Relaxed structures from a DFT study of C on Ge's site next to interstitial O in Ge (Fd-3m); at the measured lattice

They can include metastable forms, forms that only their symmetry keeps from distorting, and reference structures, such as a clean host or a free molecule. Many lattices were held, and may come from another functional. Learned potentials proposed many of the starting structures, and made any amorphous part.

A supercell with the defect (1 C, 63 Ge and 1 O atoms), relaxed in r2SCAN:
65
Lattice="-11.3141 0.0001 0 -0.0001 11.3155 0 0 0 -11.3156" pbc="T T T"
Ge -2.203 3.455 -10.774
Ge -4.511 1.145 -10.668
Ge -10.607 0.71 -10.578
Ge -7.764 3.524 -10.634
Ge -10.632 6.34 -10.616
Ge -4.947 6.365 -10.578
Ge -7.807 9.165 -10.576
Ge -2.135 9.209 -10.634
Ge -0.741 2.142 -9.227
Ge -6.275 2.178 -9.238
Ge -9.183 4.942 -9.222
Ge -3.515 4.916 -9.228
Ge -6.349 7.789 -9.174
Ge -0.718 7.79 -9.223
Ge -9.184 10.622 -9.174
Ge -3.477 10.7 -9.235
Ge -7.726 0.726 -7.803
Ge -2.103 0.727 -7.754
Ge -10.607 3.552 -7.795
Ge -4.93 3.551 -7.757
Ge -7.777 6.349 -7.789
Ge -2.106 6.364 -7.795
Ge -10.624 9.194 -7.79
Ge -4.93 9.247 -7.803
Ge -9.171 2.134 -6.351
Ge -6.371 4.924 -6.371
Ge -0.69 4.967 -6.364
Ge -9.208 7.764 -6.397
Ge -3.523 7.801 -6.352
Ge -6.35 10.622 -6.36
Ge -0.731 10.6 -6.368
Ge -3.528 2.129 -6.335
Ge -10.678 0.714 -4.966
Ge -4.942 6.291 -4.968
Ge -7.795 9.176 -4.997
Ge -4.949 0.707 -4.921
Ge -7.72 3.513 -4.882
Ge -2.103 3.553 -4.94
Ge -10.597 6.374 -4.936
Ge -2.144 9.251 -4.882
Ge -6.386 7.698 -3.632
Ge -9.269 10.587 -3.628
Ge -0.761 2.13 -3.479
Ge -9.175 4.943 -3.529
Ge -3.526 4.897 -3.478
Ge -0.714 7.797 -3.529
Ge -6.28 2.092 -3.414
Ge -3.565 10.69 -3.414
Ge -7.901 0.677 -2.224
Ge -4.982 9.067 -2.228
Ge -10.599 3.536 -2.124
Ge -7.741 6.328 -2.116
Ge -2.121 6.374 -2.123
Ge -10.644 9.232 -2.116
Ge -2.296 0.944 -1.886
Ge -4.712 3.363 -1.886
Ge -6.586 10.384 -0.992
Ge -9.201 2.101 -0.711
Ge -6.28 4.899 -0.688
Ge -0.72 4.938 -0.732
Ge -9.211 7.761 -0.71
Ge -3.558 7.772 -0.712
Ge -0.758 10.693 -0.688
O -5.336 0.293 -0.65
C -3.383 2.275 -0.646

A supercell with the defect (1 C, 63 Ge and 1 O atoms), relaxed in HSE06:
65
Lattice="-11.3141 0.0001 0 -0.0001 11.3155 0 0 0 -11.3156" pbc="T T T"
Ge -2.209 3.448 -10.78
Ge -4.511 1.146 -10.666
Ge -10.608 0.709 -10.587
Ge -7.767 3.531 -10.629
Ge -10.63 6.342 -10.613
Ge -4.948 6.364 -10.587
Ge -7.809 9.163 -10.583
Ge -2.128 9.206 -10.628
Ge -0.742 2.139 -9.234
Ge -6.274 2.185 -9.237
Ge -9.184 4.946 -9.214
Ge -3.518 4.915 -9.234
Ge -6.35 7.788 -9.182
Ge -0.712 7.788 -9.215
Ge -9.184 10.621 -9.182
Ge -3.471 10.7 -9.235
Ge -7.725 0.725 -7.808
Ge -2.099 0.726 -7.754
Ge -10.61 3.546 -7.795
Ge -4.93 3.555 -7.756
Ge -7.774 6.355 -7.786
Ge -2.111 6.361 -7.796
Ge -10.617 9.197 -7.786
Ge -4.931 9.247 -7.808
Ge -9.17 2.131 -6.353
Ge -6.368 4.931 -6.368
Ge -0.697 4.96 -6.367
Ge -9.202 7.769 -6.393
Ge -3.526 7.802 -6.354
Ge -6.351 10.62 -6.365
Ge -0.724 10.604 -6.367
Ge -3.529 2.127 -6.341
Ge -10.677 0.717 -4.959
Ge -4.939 6.293 -4.961
Ge -7.791 9.181 -4.991
Ge -4.951 0.706 -4.925
Ge -7.718 3.515 -4.885
Ge -2.109 3.548 -4.939
Ge -10.601 6.37 -4.945
Ge -2.142 9.253 -4.885
Ge -6.382 7.703 -3.627
Ge -9.267 10.59 -3.624
Ge -0.765 2.129 -3.473
Ge -9.178 4.944 -3.536
Ge -3.527 4.892 -3.473
Ge -0.713 7.793 -3.536
Ge -6.278 2.094 -3.417
Ge -3.563 10.693 -3.417
Ge -7.899 0.682 -2.221
Ge -4.976 9.072 -2.223
Ge -10.601 3.538 -2.124
Ge -7.742 6.326 -2.121
Ge -2.119 6.371 -2.123
Ge -10.645 9.229 -2.121
Ge -2.304 0.947 -1.881
Ge -4.709 3.354 -1.881
Ge -6.584 10.387 -0.99
Ge -9.199 2.107 -0.711
Ge -6.281 4.895 -0.695
Ge -0.72 4.938 -0.728
Ge -9.212 7.76 -0.714
Ge -3.55 7.773 -0.711
Ge -0.762 10.69 -0.695
O -5.355 0.287 -0.612
C -3.389 2.269 -0.648

A supercell with the defect (1 C, 63 Ge and 1 O atoms), relaxed in PBEsol:
65
Lattice="-11.3141 0.0001 0 -0.0001 11.3155 0 0 0 -11.3156" pbc="T T T"
Ge -2.204 3.453 -10.776
Ge -4.508 1.148 -10.683
Ge -10.611 0.707 -10.58
Ge -7.772 3.531 -10.633
Ge -10.627 6.345 -10.613
Ge -4.95 6.361 -10.581
Ge -7.802 9.17 -10.573
Ge -2.129 9.203 -10.633
Ge -0.745 2.138 -9.23
Ge -6.278 2.177 -9.249
Ge -9.187 4.944 -9.215
Ge -3.519 4.912 -9.23
Ge -6.349 7.787 -9.173
Ge -0.715 7.786 -9.216
Ge -9.185 10.623 -9.174
Ge -3.478 10.698 -9.244
Ge -7.727 0.728 -7.803
Ge -2.108 0.723 -7.755
Ge -10.611 3.545 -7.793
Ge -4.934 3.545 -7.76
Ge -7.778 6.351 -7.786
Ge -2.113 6.36 -7.793
Ge -10.621 9.193 -7.787
Ge -4.929 9.246 -7.804
Ge -6.373 4.923 -6.372
Ge -0.697 4.96 -6.366
Ge -9.205 7.767 -6.393
Ge -6.351 10.621 -6.364
Ge -0.731 10.599 -6.369
Ge -9.17 2.134 -6.347
Ge -3.533 2.124 -6.338
Ge -3.523 7.802 -6.347
Ge -10.683 0.715 -4.962
Ge -4.942 6.286 -4.966
Ge -7.792 9.18 -4.995
Ge -4.953 0.704 -4.92
Ge -7.717 3.514 -4.875
Ge -2.11 3.547 -4.94
Ge -10.601 6.37 -4.942
Ge -2.144 9.255 -4.875
Ge -6.383 7.7 -3.633
Ge -9.267 10.59 -3.628
Ge -0.766 2.127 -3.474
Ge -9.177 4.947 -3.531
Ge -3.529 4.892 -3.474
Ge -0.711 7.795 -3.531
Ge -6.272 2.097 -3.407
Ge -3.56 10.698 -3.407
Ge -7.902 0.687 -2.221
Ge -4.972 9.065 -2.226
Ge -10.603 3.539 -2.124
Ge -7.74 6.33 -2.117
Ge -2.119 6.37 -2.123
Ge -10.642 9.233 -2.116
Ge -2.303 0.954 -1.877
Ge -4.702 3.355 -1.877
Ge -6.584 10.384 -0.997
O -5.32 0.302 -0.689
Ge -9.206 2.107 -0.708
Ge -6.278 4.894 -0.694
Ge -0.716 4.942 -0.726
Ge -9.205 7.767 -0.709
Ge -3.552 7.768 -0.708
Ge -0.764 10.694 -0.694
C -3.377 2.28 -0.65

A supercell with the defect (1 C, 63 Ge and 1 O atoms), relaxed in RPBE:
65
Lattice="-11.3141 0.0001 0 -0.0001 11.3155 0 0 0 -11.3156" pbc="T T T"
Ge -2.197 3.46 -10.771
Ge -4.509 1.146 -10.678
Ge -10.611 0.707 -10.579
Ge -7.772 3.531 -10.635
Ge -10.625 6.347 -10.614
Ge -4.949 6.361 -10.58
Ge -7.8 9.171 -10.563
Ge -2.13 9.203 -10.634
Ge -6.282 2.171 -9.25
Ge -0.744 2.141 -9.226
Ge -9.186 4.944 -9.216
Ge -3.516 4.914 -9.227
Ge -6.346 7.785 -9.169
Ge -0.716 7.786 -9.217
Ge -9.187 10.626 -9.169
Ge -3.483 10.694 -9.245
Ge -7.725 0.73 -7.801
Ge -2.11 0.722 -7.759
Ge -10.608 3.544 -7.79
Ge -4.935 3.543 -7.764
Ge -7.778 6.35 -7.786
Ge -2.113 6.363 -7.791
Ge -10.622 9.193 -7.787
Ge -4.927 9.247 -7.801
Ge -6.374 4.919 -6.374
Ge -0.697 4.96 -6.365
Ge -9.206 7.766 -6.394
Ge -6.351 10.621 -6.361
Ge -0.734 10.597 -6.371
Ge -9.167 2.135 -6.344
Ge -3.535 2.122 -6.339
Ge -3.522 7.805 -6.345
Ge -10.686 0.718 -4.968
Ge -4.938 6.283 -4.972
Ge -7.793 9.18 -4.995
Ge -4.952 0.704 -4.917
Ge -7.714 3.512 -4.871
Ge -2.111 3.546 -4.941
Ge -10.601 6.37 -4.941
Ge -2.145 9.258 -4.872
Ge -6.385 7.695 -3.638
Ge -9.272 10.589 -3.633
Ge -0.767 2.124 -3.476
Ge -9.177 4.947 -3.531
Ge -3.532 4.892 -3.475
Ge -0.71 7.795 -3.531
Ge -6.272 2.099 -3.403
Ge -3.558 10.698 -3.403
Ge -7.908 0.686 -2.224
Ge -4.973 9.06 -2.23
Ge -10.602 3.537 -2.126
Ge -7.74 6.331 -2.115
Ge -2.12 6.371 -2.125
Ge -10.641 9.233 -2.114
Ge -2.3 0.954 -1.878
Ge -4.702 3.358 -1.878
Ge -6.592 10.376 -0.998
O -5.318 0.306 -0.704
Ge -9.207 2.106 -0.708
Ge -6.279 4.896 -0.697
Ge -0.713 4.945 -0.729
Ge -9.202 7.771 -0.707
Ge -3.553 7.767 -0.708
Ge -0.762 10.694 -0.697
C -3.373 2.285 -0.646
